r2SCAN with semicore states predicts that an O atom (bonded to 1 Ga and 2 Zn at 1.83 to 1.93 Å) in am-InGaZnO4 (quenched sample no. 4, free of defects) (remark: such values missed their lab check; a learned potential made the glass) has a C_Q (e²qQ/h) of ¹⁷O of 5.16 MHz.